Computed values

Compound	Case	Method	Remark	Average energy above the valence band maximum of the Zr d level in the conduction band [eV]	Conduction-band Zr d-level bottom (VBM set to zero) [eV]	Upper edge of the Zr d level in the conduction band relative to the VBM [eV]	Zr d-level filling in the conduction band [%]	Zr contribution to the Zr d-derived level in the conduction band [%]
Zn2SnO4 (P4122) with Zr on 6.25% of the Zn sites (1.5×10²¹ cm⁻³)	periodic array of neutral dopants, site beside 6 O, at the undoped r2SCAN lattice, site symmetry 2, no spin-orbit coupling	HSE06 on r²SCAN geometries	not checked against measurements; another form is close in energy, and other methods may prefer it	6.17	5.94	6.37	0.0	58